Ba<sub>2</sub>HfO<sub>6</sub>Ti (space group Amm2, #38)
functional: HSE06 hybrid DFT
calculated min. direct gap: 4.71 eV

LiMgGa (space group P-3m1)
functional: r2SCAN, for the best-conducting or the mean polarisation
lowest plasmon energy ħω_p (highest-conductivity or averaged polarization): 12.52 eV

tetragonal zircon BiVO4 (space group I41/amd)
functional: r2SCAN, averaged at 300 K
average effective mass of holes: 0.88 mₑ

ordered K<sub>0.5</sub>Na<sub>0.5</sub>H (space group Fd-3m, #227)
functional: r2SCAN+rVV10
mean atomic volume: 18 A^3/atom